First-principles data

CrN4Si2 (Fd-3m, no. 227) by HSE06 → computed band gap 2.27 eV
Ag5NOPSb (P1, no. 1) by r2SCAN+rVV10 → density 7.83 g/cm³, energy above competing phases 85 meV/atom, cohesive energy 3.67 eV/atom, states at Fermi level 0.19 per eV per atom
O16Si3V10 (R-3m, no. 166) by r2SCAN+U → density 4.78 g/cm³, energy above competing phases 16 meV/atom
(10-14)-oriented F12InMo3 surface (R-3, no. 148) by r2SCAN (remark: may be polar) → surface energy 0.96 J/m2